Benchmark for colquiriite-type LiCaGaF6

### Lattice constant a
| source | value | notes |
|---|---|---|
| DFT (PBE) | 5.162 Å | calculated |
| expt. | 5.1 Å | LiCaAlF6 type |